First-principles data

Task: estimate the r2SCAN result for Nb2Fe3Ge (P63/mmc).
Answer: real part ε1 of the complex permittivity for 633 nm light 3.1 and imaginary permittivity ε″ at 633 nm 23

Q: What does r2SCAN give for In2PdMg3La3 (P-62m)?
A: The real part ε1 of the complex permittivity for 633 nm light is -4.3 and the imaginary permittivity ε″ at 633 nm is 21.

Task: estimate the r2SCAN result for Sn4PdRh3Sr2 (P-4m2).
Answer: real part ε1 of the complex permittivity for 633 nm light -7.4 and imaginary permittivity ε″ at 633 nm 11

Q: What does r2SCAN give for PdAg8 (I4/mmm)?
A: The real part ε1 of the complex permittivity for 633 nm light is -12 and the imaginary permittivity ε″ at 633 nm is 5.1.